DFT results

According to DFT-r2SCAN, HfPt2 (I4/mmm) has a theoretical density of 18.34 g/cm3, a ⟨d$_{NN}$⟩ of 2.788 angstrom, a unit-cell parameter a of 3.439 angstrom, a lattice parameter c of 8.710 angstrom and an average of the 12 shortest interatomic distances from the Hf site of 2.935 angstrom.
At the DFT-PBEsol level, Ti$_5$Ge (Cmmm) shows a heat of formation of -0.29 eV atom⁻¹.
According to DFT-HSE06, Sn$_4$Co$_2$Pd (C2/m) (+1.6% (100) biaxial strain, out-of-plane dimension fixed) has a theoretical E$_g$ of 0.00 eV.
According to DFT-PBEsol, RhCo$_3$Pt$_2$ (Pmm2) has a magnetization M of 1.11 μB/atom.